DFT results

gallium dangling bond back-bonded to three N atoms with an Br atom added, near the interface of SiO2 on the polar faces of GaN, 0.7 Å from the SiO2/Ga-face GaN(0001) interface (interface 1), on the GaN side by TASK (remark: one site in one model; one charge is only metastable; a lower structure may be missing; the passivant also bonds to other atoms; the passivant doesn't stay bonded at the defect; the defect moves or rebonds away from this site; the same calculation in HSE06 missed its lab check) → transition level above valence band of GaN (+2/0) -0.19 eV
an O vacancy near the interface of Al2SiO5 on GaN(0001), 3.3 Å into the amorphous Al2SiO5 from interface 2, the N face, (000-1), of GaN against Al2SiO5, at a site bonded to 1 Al + 1 Si by HSE06 (remark: one site in one model; one charge is only metastable; a nearby site is lower; a lower state of another sort isn't counted; includes a wider rearrangement of the stack; a lower structure may be missing; this method missed its lab check) → transition level above valence band of GaN (+2/+1) 3.50 eV, transition level below conduction band of GaN (+2/+1) -0.29 eV, transition level above valence band of amorphous Al2SiO5 (+2/+1) 4.40 eV, transition level below conduction band of amorphous Al2SiO5 (+2/+1) 1.32 eV
nitrogen vacancy with an added fluorine atom near the interface of Si3N4 deposited on the polar faces of GaN, 3.9 Å from the Si3N4/Ga-face GaN(0001) interface (interface 1), on the GaN side by HISS (remark: one site in one model; a metastable level in HSE06; the same calculation in HSE06 missed its lab check) → transition level above valence band of GaN (+2/+1) 3.14 eV, transition level above valence band of GaN (+1/0) 2.86 eV
H interstitial near where HfO2 meets the (0001) face of GaN, N-face (000-1) GaN/amorphous HfO2 interface 2, 4.6 Å on the a-HfO2 side, bonded to 1 O in charge state +1, to 3 Hf in charge state -1 by HSE06 (remark: one site in one model; a metastable level; the H stays a proton, with its electrons on the stack's own atoms; not converged with the cell's size; this method missed its lab check) → transition level above valence band of GaN (0/-1) 1.83 eV, transition level below conduction band of GaN (0/-1) 1.38 eV, transition level above valence band of amorphous HfO2 (0/-1) 2.74 eV, transition level below conduction band of amorphous HfO2 (0/-1) 2.82 eV
C on Ga's site with added H near the interface of Al2O3 on GaN(0001), 5.9 Å into the GaN from interface 1, the Ga face, (0001), of GaN against Al2O3 by HSE06 (remark: one site in one model; a metastable level; the passivant doesn't stay bonded at the defect; this method missed its lab check) → transition level above valence band of GaN (+2/+1) 2.23 eV, transition level above valence band of GaN (+1/0) 2.15 eV